[r2SCAN+rVV10 on rescaled rev-vdW-DF2 geometries] atomic P on the Al-terminated Al3Ta(110) surface, 1.4 P atoms/nm², most stable site (remark: the same calculation in rev-vdW-DF2 missed its lab check on pure metals): adsorption energy (P taken from gaseous PH3 minus 3/2 H2, negative if exothermic) = -0.75 eV
[HSE] Sb adatom on free-standing monolayer GaS: most stable charge with Fermi level in mid gap = 0.00 e, highest stable charge = 1 e, lowest stable charge = -1 e
[r2SCAN+rVV10//rev-vdW-DF2] the reaction N2H4* → NH2NH* + H* on Ru(0001) precovered with 0.6 cymene per nm², 1.59 nm² cell, cymene: p-cymene (remark: the same calculation in rev-vdW-DF2 missed its lab check on clean surfaces' barriers; the clean surface's cell may differ in width): energy of the transition state less that on the clean surface, both relative to the gas = 0.29 eV
[r2SCAN with semicore states] amorphous In-Zn oxide (In:Zn = 1:2), O atom (bonded to 1 In and 3 Zn at 2.03 to 2.38 Å), defect-free, quenched sample 1 (remark: such values missed their lab check; a learned potential made the glass): quadrupole coupling C_Q of ¹⁷O = 4.65 MHz
[r²SCAN] stack of monoclinic HfO2(001) between TaN(001) electrodes, interface #1 (remark: one small model of the interface; the same calculation in HSE06 failed its lab check on electron barriers): hole barrier from the Fermi level to the oxide's VBM = 3.93 eV
[r2SCAN ΔSCF] InGaZnO₄ (indium gallium zinc oxide) (P2/m, monoclinic), W_In-Fᵢ complex, Ga and Zn ordered in rows, charge +2, on the In site with 6 O at 2.17 to 2.23 Å, atom: W with 6 O at 1.75 to 2.09 Å, part of the defect (remark: such values missed their lab check, which had only other elements; less sure, as charge may have moved towards the hole): core-level W 4f binding-energy shift (relative to W on Ga's site at charge +3) = -0.74 eV, final-state (screening) part of the W 4f shift (relative to W on Ga's site at charge +3) = -0.05 eV
[HSE06 on r2SCAN geometries] amorphous mixed oxide of indium, gallium and zinc in the atomic proportions 1:1:4, O atom (neighbours Zn at 2.01 Å (which has 4 O), Zn at 2.02 Å (4 O), Zn at 2.05 Å (4 O), Zn at 2.07 Å (4 O); 1.93 Å from the defect) at an O vacancy (charge +2; the missing O was bonded to 4 Zn; nearest metals Zn at 2.0 Å, Zn at 2.1 Å, Zn at 2.2 Å, Zn at 2.8 Å and Zn at 3.3 Å) (remark: such values missed their lab check; a learned potential made the glass): quadrupole coupling C_Q of ¹⁷O = 1.21 MHz, field-gradient asymmetry η = 0.62
[rev-vdW-DF2] CH₃CH₂OH* → CH₃CH₂O* + H* on Ir(111) (remark: this method missed its lab check): activation barrier from the adsorbed reactant = 0.71 eV, energy of the transition state relative to the gas-phase reactant = -0.08 eV
[transition-state theory on HSE06-D3(BJ)//r2SCAN+rVV10] hydroxylated m-ZrO₂(1̄11) with 4.5 bridging OH/nm², reaction O-H* + Ru(EtCp)(NC4H4) → O-Ru(EtCp)* + pyrrole (Ru(EtCp)(NC4H4) = (ethylcyclopentadienyl)(pyrrolyl)ruthenium), 1.33 nm² slab cell, gas phase at 10 Pa (remark: not checked against measurements): Arrhenius activation energy of desorption of the gaseous product (250 °C) = 1.15 eV, log10 of the rate constant of desorption of the gaseous product in s⁻¹ (250 °C) = 5.5
[PBE0-D3(BJ)] gas-phase reaction CH3F → CH2F + H: C-H distance to the leaving ligand in the reactant = 1.091 Å, total Wiberg-Mayer bond order to the leaving ligand = 0.94, relaxed force constant of the bond that breaks = 527 N/m, Bader charge on the leaving ligand in the reactant = 0.02 e, electronic dissociation energy to unrelaxed fragments = 460 kJ/mol
[optB88-vdW//rev-vdW-DF2] SiHI₃ on the Ru/Si-terminated CsCl-type RuSi(110) surface (remark: the same calculation in rev-vdW-DF2 missed its lab check): adsorption energy (negative if bound) = -1.14 eV, formation energy (against HI(g), SiH4(g) and H2(g)) = -3.21 eV
[ωB97X-D3(BJ)] gaseous WF6(NHMe2), name: (dimethylamine)hexafluorotungsten: zero-point energy = 3.084 eV
[PBEsol at r2SCAN's lattice] zinc-blende GaAs (F4̄3m, cubic), N_As-Hᵢ complex, charge +1, C3v symmetry, local vibrational mode: the 2nd highest of 4, a bend or wag of H across its bond to N, 2-fold degenerate: harmonic wavenumber (64-site cell, one k-point) = 865 cm-1
[r2SCAN+rVV10] Si(100)-(2×1), with one NH2 and one H on each dimer, and every NH2 on the same side of the row, reaction N-H* + SiH(NMe2)3 → N-SiH(NMe2)2* + HNMe2 (first ligand exchange), 1.18 nm² cell: H-N distance at the transition state (a bond that the reaction forms) = 1.14 Å, Si-N distance at the transition state (a bond that the reaction forms) = 2.45 Å, N-H distance at the transition state (a bond that the reaction breaks) = 1.50 Å, Si-N distance at the transition state (a bond that the reaction breaks) = 1.87 Å, lower bound on the transition state's imaginary frequency = 352 cm-1
[HSE06 + transition-state theory with a kT/h prefactor] Si-centred dangling bond with C₃ back-bonds near the nitrogen-incorporated SiO₂/4H-SiC polar-face interfaces, 0.7 Å into the 4H-SiC from interface 1, the Si face, (0001), of 4H-SiC against nitrided SiO2, total charge +1, reaction: Si-H + H in a bond of the channel → bare Si + H2 (remark: one path at one site in one model; the bonds that change differ from those named; this method missed its lab check): log10 of the zero-point-corrected forward rate per second (at 125 °C) = 6.1, log10 of the zero-point-corrected forward rate per second (at 400 °C) = 9.1, log10 of the zero-point-corrected reverse rate per second (at 125 °C) = -1.1, log10 of the zero-point-corrected reverse rate per second (at 400 °C) = 4.9
[transition-state theory on optB88-vdW//r2SCAN+rVV10] pristine Pt(111), HfCl4 adsorbed on a full inhibitor layer of ethanol (bound by EtOH → C2H5O* + ½ H2; 4.2 per nm²), less one molecule per cell,, lateral cell area: 1.67 nm² (remark: not checked against measurements; with estimated vibrations): Arrhenius activation energy of molecular desorption (250 °C) = 1.56 eV, log10 of the rate constant of molecular desorption in s⁻¹ (150 °C) = -1.4, log10 of the rate constant of molecular desorption in s⁻¹ (250 °C) = 2.2, log10 of the rate constant of molecular desorption in s⁻¹ (350 °C) = 4.6